Computed values

Task: estimate the r2SCAN result for La2Mg3Ni2Zn (Cm).
Answer: permittivity at 633 nm (ε1) -3.2 and permittivity at 633 nm (ε2) 27